MgNiPt2 in Cmmm by AM05 → formation energy -0.43 eV per atom
Hf2GaN in R-3m by PET-OMat-S (machine-learned potential) → formation energy -1.11 eV per atom
HgMg2O3 in P42/mmc by HSE06 → formation energy -1.75 eV per atom
Br2ClIn2K in I4/mmm by r2SCAN → formation energy -1.27 eV per atom
Nb4N3 in Cmmm by HSE06 → formation energy -1.03 eV per atom
BaGe2Ir2La in P4mm by BEEF-vdW → formation energy -0.65 eV per atom
NiZnGa in Amm2 by r²SCAN+rVV10 → formation energy -0.27 eV per atom
Al2NbSe8Ta in Immm by HSE06 → formation energy -0.72 eV per atom
IrSc2Sn in P4/mmm by optPBE-vdW → formation energy -0.81 eV per atom
KSSeTl in I212121 by PBEsol → formation energy -0.61 eV per atom
Se6Sn2Ti in C2/m by rVV10 → formation energy -0.51 eV per atom
PtRuTi in P63/mmc by optB88-vdW (remark: doubtful: it includes the strain energy of another functional's geometry) → formation energy -0.66 eV per atom
Cs2Na2SeTe in P4mm by WC (remark: doubtful: it includes the strain energy of another functional's geometry) → formation energy -1.06 eV per atom
Ag2Au2In3Sn5 in Fmm2 by WC → formation energy -0.06 eV per atom
MgSi2SrZn in I-4m2 by SCAN → formation energy -0.34 eV per atom
Al2GaN4Sc in Cm by AM05 (remark: doubtful: it includes the strain energy of another functional's geometry) → formation energy -1.32 eV per atom
Se2Te2VZr in P2/m by rVV10 → formation energy -0.73 eV per atom
SiGeTe2I2 in P-1 by r²SCAN+rVV10 → formation energy -0.31 eV per atom
SnGe2Si3N8 in R-3m by r2SCAN → formation energy -0.48 eV per atom
WVC2 in Amm2 by HSE06 (remark: doubtful: it includes the strain energy of another functional's geometry) → formation energy -0.16 eV per atom
HgPb3Te4 in C2/m by PBEsol → formation energy -0.26 eV per atom
MoRu in Pmmn by RPA@r²SCAN (remark: doubtful: it includes the strain energy of another functional's geometry) → formation energy 0.12 eV per atom
LaPRh in I41md by PBEsol → formation energy -1.29 eV per atom
CdSe2TeZn2 in P3m1 by PET-OMat-S (machine-learned potential) → formation energy -0.55 eV per atom
AgBHg2Se4 in I-4 by r2SCAN → formation energy -0.18 eV per atom
Pt3Ti5 in Cmmm by HSE06 → formation energy -0.79 eV per atom
Mg2TiZr in P4mm by PET-OMAD-S (machine-learned potential) → formation energy 0.03 eV per atom
AlNiY in P-62m by OFR2 → formation energy -0.61 eV per atom
Al4NiSn in P4/mmm by LAK → formation energy -0.07 eV per atom
BaN4SrTi2 in P4mm by r2SCAN → formation energy -1.59 eV per atom
GeP4Si2 in Imma by PBEsol → formation energy 0.06 eV per atom
AlP in P42/mnm by r2SCAN → formation energy -0.68 eV per atom; vs experiment: AlP (F-43m): formation enthalpy -160 kJ/mol